First-principles data

TiZrSi₂O₈ [P1, triclinic] was studied in GGA-PBEsol, where its avg. distance from Zr to its 4 NNs equals 1.952 Å. Within GGA-PBEsol, TiZrHf₂O₈ [I-4, tetragonal] (remark: doubtful) is found to have an avg. distance from Zr to its 4 NNs of 2.035 Å. SnZrHf₂O₈ [Pm, monoclinic] was studied in GGA-PBE, where its avg. distance from Zr to its 4 NNs equals 2.061 Å and its avg. distance from Sn to its 4 NNs equals 2.058 Å. ZrGeSi2N4O2 [P1] was studied in GGA-PBE, where its avg. distance from Zr to its 4 NNs equals 2.043 Å.